Calculated properties

Q: What does HSE06 give for MgInAlTe₄ (space group I-4)?
A: The electron effective mass is 0.43 mₑ.